DFT results

BVO4 [I-4], at 4 GPa by PBE (remark: doubtful) -> reciprocal of the direction-averaged inverse hole effective mass 3.264 m0
ScTaO₄ (scandium tantalate) [P2₁/c], (001)-plane biaxial strain: -1.2% by optB88-vdW (remark: doubtful) -> reciprocal of the direction-averaged inverse hole effective mass 2.118 m0
ordered Sc₀.₅In₀.₅N [R-3m] by WC (remark: doubtful) -> reciprocal of the direction-averaged inverse hole effective mass 0.408 m0
WMoS4 [R3m], +1.5% uniaxial strain along [1-100] by PBE+D3(BJ) -> reciprocal of the direction-averaged inverse hole effective mass 0.631 m0, E(ε) − E(0) 2.562 meV per atom, uniaxial normal stress (compression negative) 3.274 GPa
ordered Ge₀.₂Si₀.₈C [R3m], cell parameters taken from SnSi₄C₅ by GFN1-xTB (tight binding) -> reciprocal of the direction-averaged inverse hole effective mass 0.716 m0
Sc7InN8 [P2/m], +3% biaxial strain in the (001) plane by PBE (remark: doubtful: the gap is so narrow that the bands may be inverted) -> reciprocal of the direction-averaged inverse hole effective mass 0.416 m0
Br2 Cl1 Cs1 Pb1 [P4/mmm] by r2SCAN -> reciprocal of the direction-averaged inverse hole effective mass 0.189 m0
Cu2 In1 O4 Sc1 [C2/m] by AM05+U (remark: doubtful) -> reciprocal of the direction-averaged inverse hole effective mass 2.646 m0
Ge3 Hf3 N8 [Pm] by optB88-vdW (remark: doubtful) -> reciprocal of the direction-averaged inverse hole effective mass 1.580 m0
high quartz (silicon dioxide), (10-10)-plane biaxial strain: +2% by PBEsol (remark: doubtful) -> reciprocal of the direction-averaged inverse hole effective mass 2.737 m0
Mo1 S2 Se6 W3, 2D slab, ε_biax = +2% in plane by GFN1-xTB (tight binding) (remark: doubtful) -> reciprocal of the direction-averaged inverse hole effective mass 1.517 m0
K4 P2 Zn1 [C222₁], (001)-plane biaxial strain: +1.5% by TPSS (remark: doubtful) -> reciprocal of the direction-averaged inverse hole effective mass 1.481 m0
Ag1 Hf2 Ir1 Sn2 [R3m], +0.8% strain applied along the [1-100] axis by LDA -> reciprocal of the direction-averaged inverse hole effective mass 0.412 m0, E(ε) − E(0) 0.675 meV per atom, uniaxial normal stress (compression negative) 1.371 GPa
In1 N3 Sc2 [P-3m1] by r²SCAN+D3(BJ) -> reciprocal of the direction-averaged inverse hole effective mass 0.417 m0
As3 Cs1 Hg1 O6 [R3], (0001)-plane biaxial strain: +2% by TPSS -> reciprocal of the direction-averaged inverse hole effective mass 0.955 m0
Cu3In2GaO6 [C2/m] by PBE (remark: doubtful) -> reciprocal of the direction-averaged inverse hole effective mass 2.878 m0
ordered In₀.₇₅Al₀.₂₅N [Cm], (001)-plane biaxial strain: +0.75% by PBEsol -> reciprocal of the direction-averaged inverse hole effective mass 0.182 m0, E(ε) − E(0) 1.114 meV per atom, average of the two in-plane principal stresses (tension taken as positive) 1.717 GPa
ordered Hf₀.₂₅Zr₀.₇₅S₂ [P1], -2.4% strain applied along the [100] axis by PBE -> reciprocal of the direction-averaged inverse hole effective mass 0.443 m0, E(ε) − E(0) 2.989 meV per atom, uniaxial normal stress (compression negative) -1.764 GPa
In2AlSb3 [Imm2], on the lattice of Ga2AlSb3 by PBEsol -> reciprocal of the direction-averaged inverse hole effective mass 0.126 m0
Ba3 O9 Sn1 Ti2 [Cmmm], +2.4% strain applied along the [100] axis by r²SCAN+D3(BJ)-ATM -> reciprocal of the direction-averaged inverse hole effective mass 1.258 m0, E(ε) − E(0) 6.520 meV per atom, uniaxial normal stress (compression negative) 6.574 GPa
S6 Se1 Zn7 [Imm2], (001)-plane biaxial strain: -1% by r2SCAN -> reciprocal of the direction-averaged inverse hole effective mass 0.450 m0, E(ε) − E(0) 1.254 meV per atom, average of the two in-plane principal stresses (tension taken as positive) -0.933 GPa
ordered PbS₀.₆Se₀.₄ [Imm2] by PBE (remark: doubtful) -> reciprocal of the direction-averaged inverse hole effective mass 0.162 m0
GaVC2 [Cm], +3% biaxial strain in the (001) plane by r2SCAN (remark: doubtful) -> reciprocal of the direction-averaged inverse hole effective mass 1.307 m0
AlPO4 [Pnma] by r2SCAN -> reciprocal of the direction-averaged inverse hole effective mass 1.820 m0